Computed values

| Formula | Symmetry | Functional | net magnetic moment μ [Bohr magnetons per atom] |
|---|---|---|---|
| InLiGe2Se6 | Cc, No. 9 | HSEsol | 0.00 |